compound & system & method & remark & result \\
\hline
amorphous Al2O3 with 7.2 OH per nm² & surface O atom (bonded to H and 2 Al; donating an H bond to O; 2.5 Å below the adsorbate-free surface's top heavy atom) beside intact adsorbed InMe3, coverage 0.90 per nm² & r²SCAN ΔSCF on r²SCAN+rVV10 geometries & its lab check passed, but had no case like this; one small patch, and a learned potential made the glass; the surface is metastable, as it has a lower form; at best metastable, as a reacted form is lower; a bond of the surface opens & O 1s XPS peak position on a binding-energy scale zeroed at the adsorbate-free surface's vacuum level and calibrated with one measured line 537.78 eV; O 1s CLS relative to the substrate component 1.75 eV; O 1s CLS in the initial-state approximation, relative to the substrate peak 1.27 eV; O 1s XPS shift due to final-state effects, measured from the substrate's own peak 0.48 eV \\
α-cristobalite SiO2(101) with 4.9 single silanols per nm² & O atom (in C4H11O3Si; bonded to H and Si; accepting an H bond from O) of the adsorbed product of the step O-Si(OEt)3* + H2O → O-Si(OH)(OEt)2* + EtOH (earlier: Si(OEt)4 binds at O-H and loses OEt as EtOH), coverage 0.61 per nm² & HSE06 ΔSCF on r²SCAN+rVV10 geometries & its lab check passed, but had no case like this; the product may have lower forms & O 1s XPS peak position on a binding-energy scale zeroed at the adsorbate-free surface's vacuum level and calibrated with one measured line 538.83 eV; O 1s CLS relative to the substrate component 0.88 eV \\
OH-terminated m-HfO2(-111) (terminal OH: 2.3 nm⁻², bridging OH: 2.3 nm⁻²) & O atom (bonded to H and C, and to Hf of the surface; donating an H bond to O) of intact adsorbed iPrOH, adsorbed at a surface density of 0.76 × 10¹⁴ per cm² & HSE06 ΔSCF on r²SCAN+rVV10 geometries & its lab check passed, but had no case like this & O 1s XPS peak position on a binding-energy scale zeroed at the adsorbate-free surface's vacuum level and calibrated with one measured line 537.63 eV; O 1s CLS relative to the substrate component 2.44 eV \\